Calculated properties

Formula & Symmetry & Case & Functional & Result \\
\hline
Ru4Pt2NiAl7 & P4mm & at 4 GPa & LDA & average DOS within approximately ±0.4 eV of the Fermi level 0.437 states/eV per atom \\
trigonal ScGe$_2$InTe$_5$ & P3m1 & +1% biaxial strain in the (0001) plane & GGA-PBE & DOS at the Fermi level 0.096 states/eV per atom \\